First-principles data

BaLaCuTe3 (barium lanthanum copper telluride) in P21/m by r2SCAN+rVV10 → upper limit of the phonon spectrum 170 cm-1, highest LO phonon frequency at Γ 170 cm-1, average phonon frequency ⟨ω⟩ 94 cm-1, TD derived from the average phonon frequency 180 K, largest gap in the vibrational density of states (VDOS) 0 cm-1, zero-point energy 17.4 meV atom⁻¹
BaHfO9Si3 in P-6c2 by r²SCAN → upper limit of the phonon spectrum 1127 cm-1, average phonon frequency ⟨ω⟩ 470 cm-1, TD derived from the average phonon frequency 902 K, largest gap in the vibrational density of states (VDOS) 127 cm-1, zero-point energy 87.4 meV atom⁻¹, specific heat capacity at constant volume cV (T = 298 K) 0.426 J/g·K
CaMgZnF6 (calcium magnesium zinc fluoride) in P-31c by r²SCAN → upper limit of the phonon spectrum 550 cm-1, highest LO phonon frequency at Γ 550 cm-1, average phonon frequency ⟨ω⟩ 277 cm-1, TD derived from the average phonon frequency 531 K, largest gap in the vibrational density of states (VDOS) 0 cm-1, zero-point energy 51.4 meV atom⁻¹
SrCoP2O7 in P21/c by r2SCAN+U → upper limit of the phonon spectrum 1199 cm-1, highest LO phonon frequency at Γ 1199 cm-1, average phonon frequency ⟨ω⟩ 476 cm-1, TD derived from the average phonon frequency 912 K, largest gap in the vibrational density of states (VDOS) 166 cm-1, zero-point energy 88.5 meV atom⁻¹